heavily zinc-doped GaN (P63mc, 2.78% of the gallium replaced, 1.2×10²¹ dopant atoms/cm³), periodic array of neutral dopants, at the undoped r2SCAN lattice, no spin-orbit coupling by r2SCAN meta-GGA (remark: the same calculation in HSE06 missed its lab check) => calculated dopant-induced band-gap change ΔEg between host-derived band edges -0.082 eV
SnO2 (P42/mnm) with Ta on 2.08% of the Sn sites (5.7×10²⁰ cm⁻³), periodic array of neutral dopants, at the undoped r2SCAN lattice, no spin-orbit coupling by TASK on r2SCAN geometries (remark: the same calculation in HSE06 missed its lab check) => calculated dopant-induced band-gap change ΔEg between host-derived band edges 0.047 eV